DFT results

Formula, Case, Functional, Remark, Core-level Zn 2p3/2 binding-energy shift (relative to the substrate's own line) [eV]
"ZnO(10-10) (wurtzite, clean surface)", "surface Zn atom (bonded to H and 3 O; 0.3 Å above the adsorbate-free surface's top heavy atom) beside reacted GeH4 (split into GeH3 (on O) and H (on Zn)), surface coverage 0.75 nm⁻²", HSE06 ΔSCF on r2SCAN+rVV10 geometries, "its lab check passed, but had no case like this; other products may be lower", 0.35